crystal	space group	functional	computed E_g^dir [eV]
BeMg2O3	Imm2	WC	4.074